Crystal, Symmetry, Case, Functional, Remark, Result
Zn₃Pt₂, "Fdd2, no. 43", -, r2SCAN, -, platinum electric field gradient (Vzz) -13.9 ×10²¹ V/m²; asymmetry parameter η of the Pt EFG tensor 0.24
TiAl₄O₈, "C2/m, no. 12", "oxygen interstitial (Oᵢ), in the growth that favours it most", r2SCAN with HSE06 band edges, -, ΔEf(q = +2) with the Fermi energy at the VBM 0.94 eV
In₂BaO₄, "P2₁/c, no. 14", "indium interstitial (Inᵢ), in the growth that favours it most", r2SCAN with HSE06 band edges, further charges may be stable, midgap formation energy 0.40 eV
Co3Al3Si, R-3m, -, r2SCAN, -, lowest plasmon frequency 18.77 eV
U₂Gd₃O₁₀, "Cm, no. 8", -, r2SCAN+U, -, magnetic moment per atom 0.40 μ_B/atom
Cd₃Te₂Se, "Cc, no. 9", -, r2SCAN+rVV10, -, root-mean-square displacement of Cd along one axis at 298 K 0.154 Å; root-mean-square displacement of Te along one axis at 298 K 0.134 Å; root-mean-square displacement of Se along one axis at 298 K 0.131 Å
La3CuSiSe7, P63, electrons, HSE06 + SOC, -, Seebeck coefficient S at room temperature and doping concentration 1e+21 cm⁻³ -17 uV/K
Rh₄B₃, "R3̄m, no. 166", -, r2SCAN, -, lowest plasmon frequency 13.14 eV; spectral width of the indefinite-permittivity range 0.00 eV
HgZn2Se3, Cc, -, r2SCAN+rVV10 and r2SCAN, -, hole effective mass including the polaron correction 0.73 m_0
Sr2Pt2Au, Immm, 197Au Mössbauer spectrum, r2SCAN, -, quadrupole splitting (QS) at the Au site 3.73 mm/s; gold electric field gradient (Vzz) 31.9 ×10²¹ V/m²; asymmetry parameter η of the Au EFG tensor 0.81
AuRu₃Y₄, "P4/mmm, no. 123", -, r2SCAN, -, gold electric field gradient (Vzz) 3.51 ×10²¹ V/m²; asymmetry parameter η of the Au EFG tensor 0.00; magnitude of e²qQ/h at the Au site 46.4 MHz; maximum gold nuclear quadrupole resonance (NQR) frequency 23.2 MHz
LuTlTe₂, "R3̄m, no. 166", -, r2SCAN + SOC, "The undoped crystal's own electrons and holes change the coefficient by 10 μV/K or more up to 10¹⁸ per cm³ at 900 K, and the second set's often at heavier doping and lower temperature too. Those values hang on the gap, and on giving electrons and holes the same relaxation time. r2SCAN usually makes a gap too narrow. HSE06 gives these bands a gap of 0.79 eV", "σa/τ (undoped, 300 K) 1.6e-05 ×10¹⁸ per Ω m s; σc/τ (undoped, 300 K) 1.7e-05 ×10¹⁸ per Ω m s"